Calculated properties

GGA-PBEsol gives Ca$_2$PdCuP$_2$ in Amm2 (remark: doubtful) a DOS within ~0.4 eV of E$_F$ of 0.267 states/eV per atom. HSE12s predicts that RhZnSn in F-43m has a DOS within ~0.4 eV of E$_F$ of 0.378 states/eV per atom. rMS-RPBEl gives substitutional Si on the Ga site (SiGa) in Ca$_5$GaGe$_2$ in I4/mcm (sublattice concentration 1/4) (remark: doubtful: the average over energy may be far from the value at the Fermi level itself, and can even change the other way) a DOS within ~0.4 eV of E$_F$ of 0.543 states/eV per atom. r²SCAN gives NbMo$_7$ in P4/mmm a DOS within ~0.4 eV of E$_F$ of 0.503 states/eV per atom.